Calculated properties

Crystal & Symmetry & System & Functional & Cell volume per atom [Å^3/atom] \\
\hline
ordered In0.5Ga0.5N & P3m1 & - & DFT-PBEsol & 13.4 \\
ordered GaP0.5Sb0.5 & P-4m2 & (001) in-plane biaxial strain of +0.5% & DFT-PBEsol & 24.2 \\
Au8O3S & P-42m & +0.8% biaxial strain in the (001) plane & PET-OMat-S (machine-learned potential) & 19.6 \\
InAgPdCu & F-43m & - & DFT-PBE & 16.6 \\